ordered Ga0.5Al0.5Sb(110) slab [I-42d], thickness t = 17.4 Å by HSE06 hybrid DFT -> calculated minimum vertical band gap 1.499 eV
C2 Hf1 Ti2(11-20) slab [R-3m], thickness t = 4.7 Å by DFT (PBEsol) -> vacuum work function 3.39 eV
CdO (cadmium(II) oxide) [P6_3/mmc], (0001) facet, thickness t = 7.1 Å by HSE12 -> calculated minimum vertical band gap 2.126 eV; vs experimental value: bulk CdO (Fm-3m): smallest direct gap = 2.3 eV (approximate)
As1 B4 P2 Sb1 [Pmm2], substitutional Ga impurity at the B site (Ga_{B}) (next to 2 P and 2 Sb), substitution level 1/16 by r2SCAN+rVV10 -> substitution energy E_sub 1.24 eV
HgPo (mercury polonide) [P3_121], (10-10) facet, thickness t = 13.3 Å by HSE06 hybrid DFT -> calculated band gap Eg 0.58 eV
B2 Fe3 Ho1 [P6/mmm] by DFT (PBEsol) -> magnetic moment per atom 1.15 Bohr magnetons per atom
Al2 Ca1 Mg1 Zn2 [P-3m1], neutral Ca-on-Mg antisite (Ca_{Mg}), 36 atoms per supercell by r2SCAN meta-GGA -> average displacement of first-nearest-neighbor atoms away from the defect site 0.048 angstrom, greatest distance moved by any host atom 0.066 angstrom
ordered GaP0.625As0.375 [P3m1], neutral Ga monovacancy (V_{Ga}) (site 2 of 8), 48-atom supercell, referenced to the pure elements by DFT (PBEsol) (remark: doubtful) -> formation enthalpy 4.13 eV